First-principles data

Compound	Symmetry	Case	Theory	Remark	Energy of substitution [eV]
defect chalcopyrite manganese thiogallate	-	Pb_Ga (site 1 of 2), sublattice concentration 1/10	LDA	doubtful: it includes the strain energy of another functional's geometry	1.7
W3ReSe8	Imm2	S substituting for Se (site 4 of 4), 1 in 16	r2SCAN+rVV10	-	-0.6
GeLaMn	#129	Ga_Ge, sublattice concentration 1/8	PET-OMat-S (machine-learned potential)	doubtful: it relaxed to a cell whose proportions differ from the given one's by over 8%	0.7
Mg₃O₇Zn₄	#44	La_Mg (site 2 of 2), sublattice concentration 1/6	r²SCAN	-	0.3
pyrochlore calcium pyroantimonate	-	Ge_Sb, sublattice concentration 1/8	r²SCAN	-	0.5
Ga₈S₅Te₃	#1	Br_S (site 4 of 5), sublattice concentration 1/10	PET-OMat-S+D3(BJ) (machine-learned potential)	-	0.6
MoNNa₅O₄	#63	P_N, sublattice concentration 1/4	LDA	doubtful: it includes the strain energy of another functional's geometry	1.2
Ge₁₁Sn	#6	Al_Ge (site 1 of 11), sublattice concentration 1/44	SevenNet-0 (machine-learned potential)	-	0.0